Computed values

ωB97M-V/C-PCM//B3LYP-D4 with no outer waters and a literature proton hydration energy gives the aqueous half-reaction [MnO4]⁻ + e⁻ ⇌ [MnO4]²⁻ (remark: the same calculation in ωB97M-V/SMD missed its lab check) a standard reduction potential vs SHE of 0.57 V. r2SCAN+rVV10//rev-vdW-DF2 gives the reaction Ru(dmbd)(CO)2* → Ru(dmbd)(CO)* + CO* on Ru(10-15) (dmbd: 2,3-dimethylbutadiene) (remark: this method puts whole depositions too far uphill; a bond is so stretched that an adsorbate may be little more than its pieces) a reaction energy (each species adsorbed separately) of -0.16 eV.